| compound | symmetry | system | functional | electron work function [eV] |
|---|---|---|---|---|
| TaNbC<sub>2</sub> | #12 | (010) facet, 7.9 Å film | r2SCAN | 3.80 |
| Nb<sub>2</sub>CN | #166 | (11-20) facet, 7.8 Å film | PBEsol | 3.83 |